[PBEsol] CePd₂Si₂ (space group I4/mmm), -1.6% biaxial strain in the (001) plane: density of states within about 0.4 eV of the Fermi energy = 1.563 states/eV per atom
[PBE] HfTiRuN₃ (space group P3m1), neutral ruthenium-site vacancy, calculated in a cell of 24 atoms (remark: doubtful): density of states within about 0.4 eV of the Fermi energy = 0.319 states/eV per atom